When the etch step (*F)(*SbH)GaF2 → the surface without it + GaF3(g) (GaF3 leaving; once the site has reacted with 3 HF) on bare GaSb(110) surface (1.58 nm² cell) is calculated with r2SCAN+rVV10, the zero-point correction to the reaction energy to the separated products is -0.03 eV. We ran ωB97M-V/C-PCM//B3LYP-D4 on the aqueous-phase hydrolysis of the W-O linkage by H3O⁺ in the WO2(OH)-OWO2OH cluster representing WO3 (6 further explicit waters, etchant at 1 mol/L, hydrolysis) (remark: this method missed its lab check; the metal has fewer neighbors than in many solids, so may react far more easily than its film; the metal may hold too few waters; ωB97M-V's barriers on metals are below measured ones; forms with a further bridge, which can be much lower, were left out) and found that its Gibbs energy of activation at 25 °C taken as the largest increase from the reactants or any preceding minimum is 64.2 kJ mol⁻¹ and its log10(k_Eyring/s⁻¹) per bond at 25 °C with 1 mol/L etchant is 1.5. We ran optB86b-vdW on r2SCAN geometries on hafnium diffusing by the vacancy mechanism in NbB2 (niobium diboride) in P6/mmm, #191 (on Nb's site, paired with a vacancy of Nb) (remark: the same calculation in r2SCAN missed its lab check) and found that its activation energy for diffusion with a frozen-in vacancy concentration is 6.18 eV. We ran optB88-vdW//rev-vdW-DF2 on fluorine transfer to the surface (MoF6* → MoF5* + F*) on tetragonal MoSi2(112) with Si termination and an initial F adatom density of 14.5 nm⁻² (1.24 nm² cell) (remark: the same calculation in rev-vdW-DF2 missed its lab check on clean surfaces' barriers; the layer has a lower arrangement that the search missed; the surface itself rearranges; counts from the reactant's rearranged layer; the top may be too high, as its layer is in a higher form than the reactant's; may include a further rebuilding of the surface; no saddle was found on the path; it binds differently on the clean surface; the clean surface's value is doubtful) and found that its highest energy along the proposed pathway minus the clean-surface value, both relative to the gas phase is 1.63 eV. When polar orthorhombic (Pca21) Hf0.5Zr0.5O2 with Al on 6.25% of the cation sites and W on 3.12% of the cation sites (stress-free, one quasi-random Zr15Hf14Al2WO64 cell, uniform polarization reversal through the tetragonal structure) is calculated with r2SCAN+rVV10 (remark: the tetragonal structure is distorted), the mean anion displacement between the two polarization states, relative to the cations is 0.508 Å and the average effective charge carried by an anion during switching is -1.95 e. We ran PBE0-D3(BJ)/SMD//B3LYP-D4 on the aqueous cleavage of the Ge-Ge bond of Ge(OH)2F-GeH3 (a cluster model of germanium) by water (3 further explicit waters, in pure water, associative path) (remark: this method missed its lab check) and found that its ΔG of the reactant complex vs. separated reactants (25 °C) is 13.5 kJ mol⁻¹, its free energy of activation from the separated reactants to the first transition state at 25 °C (Ge–O bond formation with 2 hydrogen transfers) is 56.0 kJ mol⁻¹, its G(first intermediate, adduct) − G(separated reactants) at 25 °C is 52.6 kJ mol⁻¹, its G(TS2) − G(separated reactants) for the Ge–Ge bond-breaking step at 25 °C is 155.1 kJ mol⁻¹ and its Gibbs free energy change at 25 °C from the separated reactants to the second intermediate, with the bond broken and a new group bonded to the central atom is 149.2 kJ mol⁻¹. When the band of the Ga-O stretch of OH bonded to Ga (the lower in wavenumber of 2 such; one mode per cell) at the reacting site after the step O-ZrCl3* + H2O → O-ZrCl2(OH)* + HCl (earlier: ZrCl4 binds at O-H and loses Cl as HCl) on a-InGaZnO4 surface at a coverage of 6.9 OH/nm² (1.2 nm² cell) is calculated with rev-vdW-DF2 (remark: such values missed their lab check in r2SCAN+rVV10; one small patch, and a learned potential made the glass; other bonds also changed, which the equation doesn't show; the product may have lower forms), the harmonic frequency is 604 cm⁻¹. We ran r2SCAN-D4/SMD//B3LYP-D4 with no outer waters and a literature proton hydration energy on the aqueous equilibrium [Ce(C6H4O2)2(H2O)4]⁻ ⇌ [Ce(C6H4O2)2(OH)(H2O)]²⁻ + 2 H2O + H⁺ (ligand, in any protonation state: catecholate) (remark: the same calculation in ωB97M-V/SMD missed its lab check; the method's mean absolute error on like measurements is 4.0 log units; Ce's f orbital was held fixed, which can move it by several kJ/mol) and found that its −log₁₀ Ka (T = 25 °C) is 12.9. When Hf on Al's site next to N on O's site in alpha-Al2O3 in R-3c (charge -1, spin 1/2, about C1 symmetry, nucleus: O with 3 Al at 1.81 to 2.05 Å and 1 Hf at 2.21 Å, 2.21 Å from the atom with the most spin) is calculated with r2SCAN on HSE06 geometries (remark: the sign means little, as η is near 1), the ¹⁷O quadrupolar coupling constant CQ is 2.30 MHz. We ran HISS on a C vacancy with added 2 H near the interface of nitrided SiO2 on the polar faces of 4H-SiC (3.8 Å into the 4H-SiC from interface 1, the Si face, (0001), of 4H-SiC against nitrided SiO2) (remark: one site in one model; a metastable level in HSE06; the same calculation in HSE06 missed its lab check) and found that its (0/-1) charge transition level above the VBM of 4H-SiC is 3.45 eV and its (-1/-2) charge transition level above the VBM of 4H-SiC is 3.44 eV. We ran rev-vdW-DF2 on CH3N(CH3)CH2CHNCH3 adsorbate on NiAl(100), Al-terminated (remark: this method missed its lab check) and found that its adsorbate binding energy (negative = attractive) is -3.45 eV and its formation energy taking CH4(g), NH3(g) and H2(g) as reference states is 2.55 eV. We ran r2SCAN+rVV10 on magnesium and molybdenum co-doped HfO2, monoclinic P21/c polymorph, 6.25% and 6.25% of cation sites respectively (stress-free, one quasi-random Hf28Mg2Mo2O64 cell) and found that its average Born effective charge of Mg is 2.37 e, its average Born effective charge of Hf is 5.18 e, its average Born effective charge of Mo is 6.46 e and its average Born effective charge of O is -2.54 e. When the 1st TS for Si-O cleavage with HF2⁻(aq) as the etching species and the Si(OH)2F-OSi(OH)3 cluster standing in for SiO2 (4 further explicit waters, etchant at 1 mol/L, associative path; at this point: Si-F forms and H transfer) is calculated with ωB97M-V/SMD//B3LYP-D4, the Wiberg bond order (WBO) of the silicon–oxygen bond to the leaving group is 0.70, the IAO net charge q(Si) of the central atom is 1.97 e, the IAO charge on the leaving O is -1.02 e and the Si-F WBO (bond being formed) is 0.19. We ran LAK on r2SCAN geometries on an In atom (bonded to 5 O; 3.84 Å from the defect) at an O vacancy holding one H (charge +1; as H on metal; the missing O was bonded to 3 In and 1 Ga; nearest metals In at 2.0 Å, In at 2.4 Å, Ga at 2.5 Å, In at 2.6 Å and In at 2.8 Å) in amorphous InGaO_x (In/Ga = 3/1) (remark: such values missed their lab check, which had only other elements; a learned potential made the glass; includes a lasting rearrangement of the glass) and found that its quadrupole coupling constant C_Q of ¹¹⁵In is -204 MHz. When the band of the twist of NH2 bonded to Hf and Si (mixed with the wag of NH2 bonded to Hf and Si; the higher in wavenumber of 2 such; one mode per cell) at the reacting site after the step N-HfCl(NH2)2* + NH3 → N-Hf(NH2)3* + HCl (earlier: HfCl4 binds at N-H and loses Cl as HCl, then NH3 replaces the grafted group's Cl with NH2, releasing HCl (twice)) on β-Si3N4(0001) with 6.0 NH2 and 6.0 NH per nm² (1.5 nm² cell) is calculated with DFT-PBEsol (remark: such values missed their lab check in r2SCAN+rVV10; the product may have lower forms), the harmonic frequency is 1008 cm⁻¹. We ran HSE06 on r2SCAN geometries on an In atom (bonded to 5 O; 3.17 Å from the defect) at interstitial H (charge -1; as H on metal; nearest metals In at 1.8 Å, Zn at 2.2 Å, In at 2.8 Å, In at 3.2 Å and In at 3.2 Å) in amorphous In-Ga-Zn-O (In:Ga:Zn = 10:1:1) (remark: such values missed their lab check, which had only other elements; a learned potential made the glass; usually not the lowest form at this charge; includes a lasting rearrangement of the glass) and found that its quadrupole coupling constant C_Q of ¹¹⁵In is 254 MHz.